compound, symmetry, theory, remark, result
LuFe2, P63/mmc, r2SCAN meta-GGA, -, unscreened plasma energy of free electrons 2.89 eV; least unscreened plasma energy over polarisations 2.75 eV; lowest plasmon 15.95 eV; sunlight absorbed by an opaque piece 42 %; daylight through a 10 nm film 21 %; width of hyperbolic range 0.00 eV
Ir7Si, Fm-3m, r2SCAN meta-GGA, "metallic, and in good metals electrons carry most of the heat", bulk over shear modulus 1.70; longitudinal sound speed 5.56 km/s; transverse sound speed 3.19 km/s; mean sound speed 3.55 km/s; Debye temperature 438 K; minimum lattice thermal conductivity 1.1 W/(m K)
ScNi8P2, C2/m, r2SCAN meta-GGA, -, shear modulus 74.8 GPa; Young's modulus 199 GPa; Poisson ratio 0.33; density 7.51 g/cm³; hydrostatic bulk modulus 198 GPa; universal anisotropy index 0.80
CuCr2PaO8, I-4m2, r2SCAN+U, -, formation energy -2.18 eV/atom